Q: What does PBE+U give for orthorhombic EuCo8P5 [Pmmn, no. 59]?
A: The lattice parameter a is 3.538 Å, the b is 10.49 Å and the length of lattice vector c is 9.259 Å.

Task: estimate the GGA-PBEsol result for ZrSn3S8 [R-3m].
Answer: effective mass of electrons 0.43 m_e

Task: estimate the rev-vdW-DF2 result for monoclinic MoSeTe [C2/m, no. 12].
Answer: energy relative to the ordered Pm structure 6.524 meV per atom

Task: estimate the GGA-PBEsol result for monoclinic Ge5SiN8 [Pm, no. 6] (ε_biax = -2% in the (100) plane).
Answer: effective mass of electrons 0.30 m_e

Task: estimate the PBE0@PBE result for a freestanding sheet of AsSbSTe2 (in-plane strain: +1%, biaxial).
Answer: E_vac − E_CBM 4.0 eV

Q: What does HSEsol give for orthorhombic TaVO5 [Pmm2, no. 25]?
A: The calculated bandgap energy is 2.2 eV.

Task: estimate the GGA-PBEsol result for trigonal GeSiO4 [P321, no. 150] (ε_biax = +1% in the (0001) plane).
Answer: effective mass of electrons 0.58 m_e

Task: estimate the LDA result for IrNi3Si4 [Pm] (remark: doubtful: it includes the strain energy of another functional's geometry).
Answer: ΔH_f -0.6 eV atom⁻¹

Q: What does r²SCAN give for orthorhombic iron diboride (FeB2) [Pnma, no. 62] (ε_biax = +2% in the (010) plane) (remark: without LO-TO splitting)?
A: The highest Γ-point phonon frequency is 947 cm-1.

Q: What does GGA-PBE give for zinc-blende hafnium carbide?
A: The relative total energy (P63mc phase taken as zero) is 89.87 meV per atom.

Q: What does GGA-PBEsol give for tetragonal PtH4 [I41md, no. 109] (+2% biaxial strain in (001), no Poisson relaxation)?
A: The calculated bandgap energy is 2.3 eV.

Task: estimate the LDA result for orthorhombic lead bromide (PbBr2) [Cmce, no. 64] (+3% biaxial strain in (001), no Poisson relaxation).
Answer: total energy per atom referenced to zero strain 8.064 meV per atom and average in-plane stress (σ_xx + σ_yy)/2 (tensile > 0) 1.220 GPa

Q: What does GGA-PBEsol give for rhombohedral WNi [R-3m, no. 166]?
A: The electronic density of states near the Fermi level (within about 0.2 eV) is 1.083 states/eV per atom and the avg. Fermi velocity v_F is 4.263 10⁵ m/s.

Q: What does GGA-PBE give for tetragonal La2RuScO6 [P4/mmm, no. 123] (remark: doubtful)?
A: The net spin moment is 0.1 μB per atom.

Q: What does r2SCAN+SOC give for monoclinic MoW4Ge3Si7 [Cm, no. 8]?
A: The electronic density of states near the Fermi level (within about 0.4 eV) is 0.128 states/eV per atom.

Q: What does PET-OMat-S (machine-learned potential) give for Na2Al2SiSn [P4mm]?
A: The Hill shear modulus is 16.66 GPa, the polycrystalline Young's modulus (Hill) is 42.76 GPa, the stiffness matrix element C11 is 58.63 GPa, the stiffness matrix element C12 is 27.47 GPa, the stiffness matrix element C13 is 17.67 GPa and the stiffness matrix element C33 is 54.46 GPa.